The V_O defect in monoclinic Mg2Ge3O8 (C2/m) (Wyckoff 8j, (x, y, z) = (0.11, 0.23, 0.87), defect E_f minimized over growth conditions) was studied in r2SCAN with HSE06 band edges (remark: further charges may be stable), where its defect formation energy at mid-gap equals 1.49 eV. Within hybrid DFT (HSE06), the Ge_Si–N_i complex in Si (silicon) (remark: shallow levels aren't counted) is found to have a q_max (most positive stable charge) of 1 e and a min. stable charge state of -1 e. Within r2SCAN+rVV10, the (001) surface of La6SiSe2S3 (C2/m) (ending in S over La and Se) is found to have a WF of 3.48 eV. The Li_Be defect in tetragonal SnBeAg2Se4 (I-42m) (in the growth environment that most promotes this defect) was studied in r2SCAN+rVV10 with HSE06 band edges, where its E_form at the VBM (q = 0) equals 0.30 eV and its E_form at the VBM (q = -1) equals 0.43 eV. Within hybrid DFT (HSE06), the (10-2) face of monoclinic Na2Si2O5 (sodium disilicate) (P21/c) (terminated by O over O and Si, from the bulk band edges) is found to have a valence band maximum below the vacuum level of 8.42 eV. Within r2SCAN+rVV10, the (21-34) face of rhombohedral ordered Sr0.5Ca0.5Se (R-3m) (terminated by SrCaSe2 over SrCaSe2) is found to have a calculated band gap at the surface of 2.50 eV. The V_Ba defect in monoclinic Ba2GeTe2Se2 (P21/m) (at (0.23, 0.25, 0.56) on a 2e lattice site) was studied in r2SCAN+rVV10 with HSE06 band edges, where its unpaired electron count at charge 0 equals 0.00, its unpaired electron count at charge -1 equals 1 and its unpaired electron count at charge -2 equals 0.00. Within r2SCAN with HSE06 band edges, O on P's site in LaSi2P6 (Cmc21) (site 8b at 0.21 0.12 0.04, in the growth that favours it most) is found to have a defect formation energy at mid-gap of 1.92 eV. The (110) face of tetragonal AlCuGeSe4 (I-4) (terminated by a half-occupied layer of AlSe2 over Se) was studied in DFT (r2SCAN), where its outward relaxation of surface Se atoms relative to the slab center equals -0.02 Å and its outward relaxation of surface Al atoms relative to the slab center equals -0.72 Å. The (20-1) face of monoclinic CrMn2Se6 (C2/m) (terminated by 3 Se over Mn2Cr) was studied in r2SCAN+rVV10, where its surface energy γ equals 0.18 J m⁻². The (110) face of triclinic Sn5O10P2 (P-1) (terminated by O over Sn) was studied in DFT (r2SCAN), where its lowest empty surface level below the bottom of the conduction band equals 0.25 eV and its direction-averaged surface stress (tensile positive) equals -0.2 N/m. Within hybrid DFT (HSE06), the N_O–Y_Ti complex in anatase titanium dioxide is found to have a M_tot (q = +1) of 1 Bohr magnetons and a M_tot (q = -2) of 0 Bohr magnetons. Interstitial Li in 1T-ZrS2 (P-3m1) (in the growth that favours it most) was studied in r2SCAN+rVV10 with HSE06 band edges, where its E_form at the VBM (q = +1) equals -1.47 eV and its E_form at the VBM (q = 0) equals 0.19 eV. Sc vacancy in BaPr2Sc2O7 (P42/mnm) (in the growth that favours it most) was studied in r2SCAN with HSE06 band edges, where its E_form at the VBM (q = +3) equals 3.15 eV, its E_form at the VBM (q = +2) equals 3.24 eV, its E_form at the VBM (q = +1) equals 4.07 eV, its E_form at the VBM (q = 0) equals 5.54 eV, its E_form at the VBM (q = -1) equals 6.85 eV and its E_form at the VBM (q = -2) equals 7.97 eV. Within DFT (r2SCAN), the (001) face of orthorhombic ZnPtSr (Pnma) (terminated by Sr over Pt) is found to have a surface energy γ of 0.89 J m⁻². The Mg_i defect in orthorhombic Mg3Rb4H10 (Cmce) was studied in r2SCAN with HSE06 band edges (remark: further charges may be stable), where its unpaired electron count at charge +2 equals 0.00, its unpaired electron count at charge +1 equals 1 and its unpaired electron count at charge 0 equals 0.00.